Simulation summary

Calculations on the transition state for diffusion of H into the Si/Ti-terminated C54-TiSi2(131) surface (axes a < b < c, 1.4 H atoms/nm², between its most stable site on the surface and that up to 2.15 Å deep) with rev-vdW-DF2 yield a largest host-lattice atomic displacement u_max of 0.79 Å and an elastic strain energy stored in the host lattice of 0.61 eV. Calculations on a C atom (in C2H5O; bonded to 3 H and C) of reacted EtOH (split into C2H5O (on Hf) and H (on O)) on clean amorphous HfO2 surface (surface coverage 0.84 nm⁻²) with r2SCAN ΔSCF on r2SCAN+rVV10 geometries (remark: not checked against measurements; one small patch, and a learned potential made the glass; other products may be lower) yield a carbon 1s core-level binding-energy shift relative to C bonded to 3 H and C in ethanol vapour of -0.52 eV, an initial-state part of the C 1s shift (relative to C bonded to 3 H and C in gaseous EtOH) of 0.84 eV and a final-state (screening) part of the C 1s shift (relative to C bonded to 3 H and C in gaseous EtOH) of -1.36 eV.